DFT results

According to PET-OMAD-S (machine-learned potential), HfTi (P4/mmm) has a Hill-averaged shear modulus GH of 27.26 GPa, a VRH-averaged elastic modulus E of 74.38 GPa, a mixing enthalpy (reference states: Hf and Ti, both in space group Fm-3m) of 18.51 meV atom⁻¹, a polycrystalline Poisson's ratio ν (Hill average) of 0.364, a speed of sound (longitudinal, polycrystalline) of 3.606 km s⁻¹ and a S-wave velocity of the polycrystalline material of 1.666 km s⁻¹.